Computed values

| crystal | symmetry | system | theory | ionisation energy by DD-RSH-CAM [eV] | electron affinity by DD-RSH-CAM [eV] |
|---|---|---|---|---|---|
| KHf2(PO4)3 | R-3c | (01-12) surface, against: SiC | DD-RSH-CAM, as a correction to r²SCAN | 10.46 | 0.65 |